[HSE06] wurtzite ZnO, C_O, charge -1, spin 1/2, about C1 symmetry, nucleus: O with 4 Zn at 1.96 to 2.04 Å, 3.19 Å from the atom with the most spin: site-projected net spin of p character (PAW sphere) = 0.029 electrons
[HSE06] quartz (SiO2) [P3221], Al_Si–As_Si center, charge -1, spin 1/2, about C1 symmetry, nucleus: O with 1 Si at 1.61 Å and 1 As at 1.84 Å, 1.84 Å from the atom with the most spin (remark: this charge is never the stable one): site-projected net spin of p character (PAW sphere) = 0.178 electrons
[HSE06] alpha-quartz GeO2 [P3121], vacancy of O next to a vacancy of O, charge +1, spin 1/2, about C1 symmetry, nucleus: O with 2 Ge at 1.73 to 1.77 Å, 3.55 Å from the atom with the most spin (remark: this charge is never the stable one): site-projected net spin of p character (PAW sphere) = 0.016 electrons
[HSE06] sinoite (Si2N2O), O_N, charge 0, spin 1/2, about C1 symmetry, nucleus: O with 2 Si at 1.62 Å, 3.48 Å from the atom with the most spin (remark: this charge is never the stable one): site-projected net spin of p character (PAW sphere) = 0.005 electrons
[HSE06] monoclinic HfO2 [P21/c], La_Hf–V_O center, charge +2, spin 1/2, on the O site with 3 Hf at a mean 2.08 Å, about C1 symmetry, nucleus: O with 3 Hf at 2.13 to 2.59 Å and 1 O at 2.39 Å, with the most spin: site-projected net spin of p character (PAW sphere) = 0.594 electrons
[HSE06] beta-Ga2O3, P_O, charge 0, spin 1/2, on the O site with 3 Ga at a mean 1.91 Å, about Cs symmetry, nucleus: O with 4 Ga at 1.85 to 2.18 Å, 2.89 Å from the atom with the most spin (remark: this charge is never the stable one): site-projected net spin of p character (PAW sphere) = 0.017 electrons
[HSE06] monoclinic InGaZnO4 [P2/m], Zn_Ga–H_i center, Ga and Zn ordered in rows, charge +1, spin 1/2, about C1 symmetry, nucleus: O with 1 Zn at 1.97 Å and 3 In at 2.17 to 2.19 Å, 2.88 Å from the atom with the most spin: site-projected net spin of p character (PAW sphere) = 0.046 electrons
[HSE06] zinc blende BN, N_i, charge 0, spin 1/2, about D2 symmetry, nucleus: N with 1 N at 1.27 Å and 2 B at 1.44 Å, part of the defect and with the most spin, mean of 2 alike: site-projected net spin of p character (PAW sphere) = 0.282 electrons
[HSE06] monoclinic HfZrO4 [Pc], N_O, polar orthorhombic phase, Hf and Zr in alternate (001) planes, charge +2, spin 1/2, on the O site with 2 Hf and 1 Zr at a mean 2.11 Å, about C1 symmetry, nucleus: O with 2 Hf at 2.12 to 2.28 Å and 2 Zr at 2.16 to 2.20 Å, 2.52 Å from the atom with the most spin: site-projected net spin of p character (PAW sphere) = 0.010 electrons
[HSE06] monoclinic ZrO2, N_i, charge 0, spin 1/2, about C1 symmetry, nucleus: O with 4 Zr at 2.17 to 2.29 Å, 2.77 Å from the atom with the most spin (remark: this charge is never the stable one): site-projected net spin of p character (PAW sphere) = 0.022 electrons
[HSE06] wurtzite GaN, Ti_Ga, charge 0, spin 1/2, about Cs symmetry, nucleus: N with 3 Ga at 1.93 to 1.96 Å and 1 Ti at 1.99 Å, 1.99 Å from the atom with the most spin: site-projected net spin of p character (PAW sphere) = -0.009 electrons
[HSE06] β-Si3N4 [P63/m], Ge on Si's site, charge -1, spin 1/2, about Cs symmetry, nucleus: N with 2 Si at 1.70 Å and 1 Ge at 1.88 Å, 1.88 Å from the atom with the most spin (remark: this charge is never the stable one): site-projected net spin of p character (PAW sphere) = 0.014 electrons
[HSE06] alpha-Al2O3 [R-3c], F on O's site next to interstitial H, charge +1, spin 1/2, about C1 symmetry, nucleus: O with 4 Al at 1.86 to 1.99 Å and 1 H at 1.99 Å, 1.99 Å from the atom with the most spin (remark: this charge is never the stable one): site-projected net spin of p character (PAW sphere) = 0.058 electrons
[HSE06] HfSiO4 [I41/amd], interstitial H next to interstitial H, charge -1, spin 1/2, about C2 symmetry, nucleus: O with 1 Si at 1.63 Å and 2 Hf at 2.16 to 2.22 Å, 2.4 Å from the atom with the most spin, mean of 2 alike (remark: this charge is never the stable one): site-projected net spin of p character (PAW sphere) = 0.016 electrons
[HSE06] bixbyite In2O3 [Ia-3], Cu_In, charge -1, spin 1/2, on the In site with 6 O at a mean 2.19 Å, about C2 symmetry, nucleus: O with 1 Cu at 1.99 Å and 3 In at 2.18 to 2.21 Å, 1.99 Å from the atom with the most spin, mean of 2 alike: site-projected net spin of p character (PAW sphere) = 0.056 electrons
[HSE06] 2H-AlN, V_N, charge 0, spin 1/2, about Cs symmetry, nucleus: N with 4 Al at 1.88 to 1.90 Å, 4.82 Å from the atom with the most spin, mean of 2 alike: site-projected net spin of p character (PAW sphere) = 0.018 electrons
[HSE06] tetragonal ZrSiO4 [I41/amd], V_Si, charge -1, spin 1/2, about C1 symmetry, nucleus: O with 2 Zr at 1.95 to 1.96 Å, 2.52 Å from the atom with the most spin (remark: the state is in doubt): site-projected net spin of p character (PAW sphere) = 0.023 electrons
[HSE06] rutile (TiO2), V_Ti, charge -3, spin 1/2, about C1 symmetry, nucleus: O with 2 Ti at 1.98 to 1.99 Å, with the most spin (remark: this charge is never the stable one): site-projected net spin of p character (PAW sphere) = 0.696 electrons